Computed values

Fr3CsCuBr3 (space group No. 38) | DFT (LDA) (remark: doubtful: it includes the strain energy of another functional's geometry) | mixing energy relative to Fr4CuBr3 and Cs4CuBr3 in the Cmmm structure: 1.396 meV atom⁻¹
FrCs3CuBr3 (space group No. 38) | DFT (r2SCAN) | mixing energy relative to Fr4CuBr3 and Cs4CuBr3 in the Cmmm structure: -0.131 meV atom⁻¹